bare a-InGaZnO4 surface, surface Zn atom (bonded to 3 O, and to O of the adsorbate; 1.6 Å below the adsorbate-free surface's top heavy atom) beside adsorbed atomic O, coverage = 0.86/nm2; r²SCAN on r²SCAN+rVV10 geometries (remark: one small patch, and a learned potential made the glass; a bond of the surface opens); ground-state q_Bader(Zn): 1.32 e; final-state partial charge on Zn from Bader analysis, including the charge of the core hole: 1.89 e
wurtzite ZnO [P63mc], Li on Zn's site next to Si on Zn's site, charge +1; r²SCAN; average partial charge from Bader analysis of 2 zinc atoms 3.6 Å away from the defect center: 1.27 e; average partial charge from Bader analysis of 2 zinc atoms 4.2 Å away from the defect center: 1.27 e; average partial charge from Bader analysis of 2 zinc atoms 4.3 Å away from the defect center: 1.28 e; average partial charge from Bader analysis of 2 zinc atoms 4.6 Å away from the defect center: 1.27 e